* Dy2Ba3O6 (space group R-3c, #167): HSE06 hybrid DFT (remark: 4f levels left out) theoretical E_g 4.95 eV
* Hf5AlSn2 (space group I4/mcm): r2SCAN meta-GGA E_f -0.45 eV/atom
* Rh2SrP2 (space group I4/mmm, #139): r2SCAN meta-GGA E_f -1.05 eV/atom
* Co3Na4O8 (space group P1, #1): r2SCAN+U (remark: the magnetic order is undecided) magnetic moment per atom 0.20 μB per atom